## Ga₂Ag₂SrBa (P-3m1)
SCAN+rVV10 results
atomic volume: 27 Å³ per atom

## YMoO3 (Pnma), +2.4% uniaxial strain along [001], other dimensions held
r2SCAN meta-GGA results
remark: not the ground state
net magnetization: 0.6 μ_B/atom

## Ru₄NbMoTi₂ (P4/mmm)
MACE-MPA-0 (machine-learned potential) results
lowest optical phonon frequency at Γ (imaginary shown as negative): 71.82 1/cm

## In₂Zr₂Sc₄ON (I4/mmm)
DFT (PBEsol) results
aggregate compressional wave velocity V_P: 5.990 km s⁻¹
shear sound speed (polycrystalline): 3.394 km s⁻¹
Θ_D (elastic): 434.6 K

## Be₂Ba₃As₄ (C2/m)
r2SCAN meta-GGA results
remark: without LO-TO splitting
highest-frequency Γ mode without LO–TO splitting: 440 1/cm

## GaMnV (I4mm)
r2SCAN meta-GGA results
remark: without LO-TO splitting
highest-frequency Γ mode without LO–TO splitting: 357 1/cm

## Pt₁₀RhIr (I4/mmm), +3% biaxial strain in the (001) plane
optB86b-vdW results
average DOS within approximately ±0.4 eV of the Fermi level: 1.521 states/eV per atom

## CuCdCsSe₂ (Cmme)
DFT-LDA results
remark: doubtful: it includes the strain energy of another functional's geometry
formation enthalpy: -0.6 eV atom⁻¹

## InZnAu₄La (I-4m2)
DFT-LDA results
formation enthalpy: -0.5 eV atom⁻¹

## TaCuIr₂ (Fm-3m)
HSE06 hybrid DFT results
formation enthalpy: -0.6 eV atom⁻¹

## AuC₂N₃ (Cmcm), +1.2% biaxial strain in the (001) plane
rVV10 results
remark: without LO-TO splitting
highest-frequency Γ mode without LO–TO splitting: 2347 1/cm

## Mn2FeSi (F-43m)
HISS results
remark: not the ground state; doubtful: the cell isn't fully relaxed
average DOS within approximately ±0.2 eV of the Fermi level: 0.439 states/eV per atom
degree of spin polarisation around E_F: -55.99 %
largest on-site spin moment: 4.312 μ_B

## PtTiSi (F-43m), +3% biaxial strain in the (110) plane, other dimensions held
HSE06 hybrid DFT results
computed band gap E_g: 1.4 eV

## TiAs2O6Cl2 (P-3)
PBEsol+DMFT results
maximum long-time d-shell magnetic moment in the paramagnetic phase: 0.045 μ_B
maximum instantaneous local moment of a d shell: 1.156 μ_B

## YTiC (P4/nmm)
rSCAN results
remark: doubtful: it includes the strain energy of another functional's geometry
formation enthalpy: -0.4 eV atom⁻¹

## HfZr₂N₃ (Immm)
DFT (PBEsol) results
intrinsic resistivity at 300 K: 12 uOhm cm

## ZnPd₂MgSr (I-4m2)
r2SCAN meta-GGA results
formation enthalpy: -0.6 eV atom⁻¹

## Cd₂KNaAs₂ (P4mm)
optB88-vdW results
computed band gap E_g: 0.0 eV

## RhLaF₆ (R-3), on the lattice of YRhF6
DFT (PBEsol) results
lowest optical phonon frequency at Γ (imaginary shown as negative): 110.9 1/cm
average high-frequency dielectric constant: 2.839
zero-frequency electronic refractive index (directional average): 1.685
birefringence n_∥ − n_⊥ relative to the optic axis: 0.012

## PdZrP (P-62m)
PET-OMat-S (machine-learned potential) results
atomic volume: 16 Å³ per atom

## Ge3Sn3C2 (R3m)
DFT (PBEsol) results
average DOS within approximately ±0.2 eV of the Fermi level: 0.210 states/eV per atom

## Mo8Pd (I4/mmm)
r2SCAN meta-GGA results
C33: 423.3 GPa
C44: 76.45 GPa
VRH Poisson's ratio: 0.353
aggregate compressional wave velocity V_P: 5.936 km s⁻¹
shear sound speed (polycrystalline): 2.832 km s⁻¹
Θ_D (elastic): 379.1 K

## RhPt (Pm-3m)
r2SCAN meta-GGA results
atomic volume: 15 Å³ per atom

## IrBaCsH₆ (F-43m)
rev-vdW-DF2 results
atomic volume: 16 Å³ per atom